Computed values

formula & space group & system & method & remark & result \\
\hline
rutile TiO$_2$ & - & Mo$_{\mathrm{Ti}}$, charge -1, spin 3/2, about D2h symmetry, nucleus: O with 3 Ti at 1.93 to 2.02 Å, 3.48 Å from the atom with the most spin, mean of 4 alike & PBEsol on HSE06 geometries & - & isotropic ¹⁷O hyperfine coupling a -0.31 MHz; axial ¹⁷O hyperfine coupling b (A∥ = a + 2b) -0.20 MHz; net spin on the atom (in its Voronoi cell) 0.000 electrons \\
monoclinic ZrO$_2$ & - & S$_{\mathrm{O}}$, charge +1, spin 1/2, on the O site with 3 Zr at a mean 2.09 Å, about C1 symmetry, nucleus: O with 3 Zr at 2.08 to 2.16 Å, 2.6 Å from the atom with the most spin & DD-PBE0 on HSE06 geometries & this charge is never the stable one & isotropic ¹⁷O hyperfine coupling a -5.72 MHz; axial ¹⁷O hyperfine coupling b (A∥ = a + 2b) -4.46 MHz; quadrupole coupling eQVzz/h of ¹⁷O -1.25 MHz; net spin on the atom (in its Voronoi cell) 0.026 electrons \\
HfSiO4 & I41/amd & Si on Hf's site next to Ti on Hf's site, charge +1, spin 1/2, about C1 symmetry, nucleus: O with 1 Si at 1.68 Å and 1 Hf at 2.16 Å, with the most spin & PBEsol on HSE06 geometries & - & isotropic ¹⁷O hyperfine coupling a -23.2 MHz; axial ¹⁷O hyperfine coupling b (A∥ = a + 2b) -80.8 MHz; quadrupole coupling eQVzz/h of ¹⁷O -7.51 MHz; net spin on the atom (in its Voronoi cell) 0.525 electrons \\
HfO2 & Pca21 & Al on Hf's site next to a vacancy of O, charge +2, spin 1/2, on the O site with 4 Hf at a mean 2.18 Å, about C1 symmetry, nucleus: O with 3 Hf at 2.05 to 2.25 Å, 2.62 Å from the atom with the most spin & HSE06 & the electron may be partly the host's own & isotropic ¹⁷O hyperfine coupling a -15.2 MHz; axial ¹⁷O hyperfine coupling b (A∥ = a + 2b) -10.7 MHz; quadrupole coupling eQVzz/h of ¹⁷O 1.78 MHz; field-gradient asymmetry η 0.56; net spin on the atom (in its Voronoi cell) 0.061 electrons; net s spin on the atom (in its PAW sphere) 0.002 electrons \\
alpha-Al$_2$O$_3$ & R$\bar{3}$c & (Mg$_{\mathrm{Al}}$ + N$_{\mathrm{O}}$) complex, charge -1, spin 1/2, about C1 symmetry, nucleus: O with 3 Al at 1.82 to 1.92 Å and 1 Mg at 1.97 Å, 2.88 Å from the atom with the most spin & PBEsol on HSE06 geometries & - & isotropic ¹⁷O hyperfine coupling a -6.86 MHz; axial ¹⁷O hyperfine coupling b (A∥ = a + 2b) -4.34 MHz; quadrupole coupling eQVzz/h of ¹⁷O 2.32 MHz; net spin on the atom (in its Voronoi cell) 0.027 electrons \\
HfZrO$_4$ & Pc & (Y$_{\mathrm{Hf}}$ + V$_{\mathrm{O}}$) complex, polar orthorhombic phase, Hf and Zr in alternate (001) planes, charge 0, spin 1/2, on the O site with 2 Hf and 1 Zr at a mean 2.11 Å, about C1 symmetry, nucleus: O with 1 Hf at 2.00 Å, 1 Zr at 2.12 Å and 1 Y at 2.24 Å, 3.17 Å from the atom with the most spin & HSE06 & - & isotropic ¹⁷O hyperfine coupling a -8.13 MHz; axial ¹⁷O hyperfine coupling b (A∥ = a + 2b) -2.01 MHz; quadrupole coupling eQVzz/h of ¹⁷O -1.25 MHz; field-gradient asymmetry η 0.10; net spin on the atom (in its Voronoi cell) 0.031 electrons; net s spin on the atom (in its PAW sphere) 0.001 electrons \\
zircon-type ZrSiO$_4$ & - & (La$_{\mathrm{Zr}}$ + V$_{\mathrm{O}}$) complex, charge +2, spin 1/2, about C1 symmetry, nucleus: O with 1 Si at 1.65 Å and 2 Zr at 2.12 to 2.88 Å, with the most spin & r2SCAN on HSE06 geometries & the defect's images may have set the spin's place; in a test radical the isotropic part was over 25% off the all-electron value & isotropic ¹⁷O hyperfine coupling a -78.0 MHz; axial ¹⁷O hyperfine coupling b (A∥ = a + 2b) -82.8 MHz \\
B1 MgO & - & (Al$_{\mathrm{Mg}}$ + H$_{\mathrm{i}}$) complex, charge +1, spin 1/2, about Cs symmetry, nucleus: O with 1 H at 1.97 Å and 6 Mg at 2.06 to 2.18 Å, 1.97 Å from the atom with the most spin & DD-PBE0 on HSE06 geometries & this charge is never the stable one & isotropic ¹⁷O hyperfine coupling a -70.8 MHz; axial ¹⁷O hyperfine coupling b (A∥ = a + 2b) -16.5 MHz; quadrupole coupling eQVzz/h of ¹⁷O -0.31 MHz; net spin on the atom (in its Voronoi cell) 0.095 electrons \\
cubic In$_2$O$_3$ & - & (Al$_{\mathrm{In}}$ + Mo$_{\mathrm{In}}$) complex, charge +2, spin 1/2, on the In site with 6 O at a mean 2.18 Å and the In site with 6 O at a mean 2.19 Å, about C1 symmetry, nucleus: O with 1 Mo at 1.94 Å and 3 In at 2.28 to 2.38 Å, 1.94 Å from the atom with the most spin & r2SCAN on HSE06 geometries & in a test radical the isotropic part was over 25% off the all-electron value & isotropic ¹⁷O hyperfine coupling a -6.58 MHz; axial ¹⁷O hyperfine coupling b (A∥ = a + 2b) -7.15 MHz \\
rutile GeO$_2$ & - & (Al$_{\mathrm{Ge}}$ + Ga$_{\mathrm{Ge}}$) complex, charge 0, spin 1, about Cs symmetry, nucleus: O with 2 Ge at 1.85 to 1.89 Å and 1 Al at 1.89 Å, 2.68 Å from the atom with the most spin, mean of 2 alike & r2SCAN on HSE06 geometries & in a test radical the isotropic part was over 25% off the all-electron value & isotropic ¹⁷O hyperfine coupling a -2.83 MHz; axial ¹⁷O hyperfine coupling b (A∥ = a + 2b) -3.69 MHz \\
α-quartz SiO$_2$ & P3$_2$21 & (C$_{\mathrm{Si}}$ + S$_{\mathrm{O}}$) complex, charge -1, spin 1/2, about C1 symmetry, nucleus: O with 1 C at 1.36 Å and 1 Si at 1.62 Å, 1.36 Å from the atom with the most spin & PBEsol on HSE06 geometries & a lower, rearranged state exists & isotropic ¹⁷O hyperfine coupling a -9.07 MHz; axial ¹⁷O hyperfine coupling b (A∥ = a + 2b) -18.1 MHz; quadrupole coupling eQVzz/h of ¹⁷O -8.92 MHz; net spin on the atom (in its Voronoi cell) 0.102 electrons \\
monoclinic Ga$_2$O$_3$ & - & (Ca$_{\mathrm{Ga}}$ + V$_{\mathrm{O}}$) complex, charge +2, spin 1/2, on the Ga site with 4 O at a mean 1.84 Å and the O site with 3 Ga at a mean 1.91 Å, about C1 symmetry, nucleus: O with 3 Ga at 1.85 to 1.99 Å, 2.58 Å from the atom with the most spin & PBEsol on HSE06 geometries & - & isotropic ¹⁷O hyperfine coupling a -18.5 MHz; axial ¹⁷O hyperfine coupling b (A∥ = a + 2b) -28.6 MHz; quadrupole coupling eQVzz/h of ¹⁷O 2.49 MHz; net spin on the atom (in its Voronoi cell) 0.179 electrons \\